crystal	space group	theory	result
KCaZnBr5	C2/c, no. 15	r²SCAN+rVV10	energy above the ground-state hull 26 meV/atom; cohesive energy 3.26 eV/atom; ρ 3.45 g/cm³
KRhCdH6	P312, no. 149	DFT-r2SCAN	effective mass of electrons in the (001) plane 0.89 mₑ; electron effective mass along c 0.86 mₑ